First-principles data

the aqueous oxidation of the Si-C bond of Si(OH)3-CH2SiH3 (a cluster model of SiC or SiCO) by peracetic acid (3 further explicit waters, etchant at 1 mol/L, multistep oxidation) was studied in r2SCAN-D4/SMD//B3LYP-D4 (remark: this method missed its lab check; the change with temperature is unreliable), where its log10 of the Eyring rate per bond in s⁻¹ (80 °C, 1 mol/L of etchant) equals -2.1.
Within PBE0-D3(BJ), the gas-phase reaction cyclo[C(CH2CH3)(SiH3)CHCHCHCH] → cyclo[C(CHCH3)CHCHCHCH] + SiH4 (remark: the same calculation in ωB97M-V missed its lab check on main-group barriers) is found to have an activation enthalpy at 298 K (one step) of 267.2 kJ/mol and an activation entropy at 298 K and 1 bar (one step) of -2 J/(mol K).